anisotropic Eliashberg theory in PBEsol gives TaRu3H (Pm-3m) a superconducting transition temperature from anisotropic Eliashberg theory of 4.4 K.

anisotropic Eliashberg theory in PBEsol predicts that AuSnAs (#198) has a superconducting transition temperature from anisotropic Eliashberg theory of 0.0 K.

anisotropic Eliashberg theory in PBEsol gives Y₂IrIn₈ (#123) a superconducting transition temperature from anisotropic Eliashberg theory of 0.0 K.

anisotropic Eliashberg theory in PBEsol predicts that PtAg (#187) has a superconducting transition temperature from anisotropic Eliashberg theory of 0.0 K.